DFT results

ordered Zn<sub>0.5</sub>Cd<sub>0.3</sub>Hg<sub>0.2</sub>Se<sub>0.2</sub>Te<sub>0.8</sub> (space group Pm)
functional: PBEsol
energy of mixing from Cd4HgSeTe4 and Zn4HgSeTe4 in the R3m structure: 3.087 meV/atom

CoPTe (space group P21/c)
functional: BLYP
remark: doubtful: it includes the strain energy of another functional's geometry
energy of formation: 0.0 eV/atom

ZnIn<sub>2</sub>GeO<sub>6</sub> (space group C2/m), neutral germanium on the indium site (Ge<sub>In</sub>), 40-atom cell
functional: r2SCAN
mean outward shift of the defect site's first shell of neighbours: -0.238 Å
largest shift of a host atom: 0.493 Å

IrRhP<sub>4</sub> (space group Pc)
functional: HSE06
density: 7.790 g/cm³
mean distance to the nearest neighbour: 2.240 Å
lattice constant a: 5.723 Å
lattice constant b: 5.779 Å
lattice constant c: 5.826 Å
β of the conventional cell: 112.0 °